| compound | space group | method | average volume per atom [A^3/atom] |
|---|---|---|---|
| zuktamrurite (iron diphosphide) | - | DFT (PBE) | 13 |
| Cs₂SmSc₂SbO₈ | P-1, No. 2 | r2SCAN meta-GGA | 19 |
| CrMoF₆ | R-3, No. 148 | DFT (PBE) | 14 |
| Cu2Hg4S5 | Amm2 | r2SCAN meta-GGA | 23 |
| VReB3 | Cmcm | DFT (PBE) | 9 |
| Tl₂SiXeF₆ | I4/mmm, No. 139 | r2SCAN meta-GGA | 19 |
| Eu6In2HCl | Fm-3m | r2SCAN meta-GGA | 29 |
| Mn₃Co₆Ge₂Si | Immm, No. 71 | r2SCAN meta-GGA | 11 |